Computed values

Crystal; Space group; Functional; CIE L*; CIELAB a*; b* value; CIE 1976 a,b chroma
Al2Ag3Mg3; Immm, orthorhombic; r2SCAN meta-GGA; 92; -1; 1; 1
silver indium selenide; R3m, rhombohedral; r2SCAN+rVV10; 56; 1; -1; 1
SrAgAlGe2; I-4m2; r2SCAN meta-GGA; 75; -1; -7; 7
MgSi; Pnma, orthorhombic; r2SCAN meta-GGA; 79; -1; -3; 4
GaIn2Y5; Pbam, orthorhombic; r2SCAN meta-GGA; 76; 4; 6; 7
YThOsGa; Amm2; r2SCAN meta-GGA; 79; -1; 2; 2
Ir5AuS8; F-43m, cubic; r2SCAN meta-GGA; 68; 1; -2; 2
Pt6PdNb2; C2/m, monoclinic; r2SCAN meta-GGA; 81; 2; -2; 2
AgTeSe2; Pmn21, orthorhombic; r2SCAN+rVV10; 62; 2; 0.00; 2
Y3Mg3PdCuAu; P-6; r2SCAN meta-GGA; 84; -4; 9; 10
ZrHfSi; Ima2, orthorhombic; r2SCAN meta-GGA; 75; 2; 1; 2
NiMg3; Pnma, orthorhombic; r2SCAN meta-GGA; 88; -2; -1; 2